Calculated properties

compound, symmetry, case, theory, remark, result
C-type Y2O3, -, "pair made of a Si dopant on an Y site and a Ca dopant on an Y site (Si_Y–Ca_Y), charge 0, C1 symmetry, atom: the defect's Si, with 4 O as neighbours", r2SCAN meta-GGA, -, largest eigenvalue of the on-site force-constant matrix (all other atoms held fixed) 38.6 eV/Å²; on-site force constant along the intermediate principal axis (all other atoms fixed) 33.4 eV/Å²; on-site force constant along the softest direction (all other atoms fixed) 31.6 eV/Å²
beta-Ga2O3, "C2/m, #12", "Cd dopant on a Ga site (Cd_Ga), charge 0, spin 1/2, on the Ga site with 6 O at a mean 2.00 Å, about C1 symmetry, nucleus: Cd with 6 O at 2.11 to 2.26 Å, part of the defect, 2.17 Å from the atom with the most spin", DD-PBE0 on HSE06 geometries, the isotropic part lacks core polarization, isotropic hyperfine parameter a(¹¹¹Cd) 437 MHz; b(¹¹¹Cd) [A∥ = a + 2b] -55.8 MHz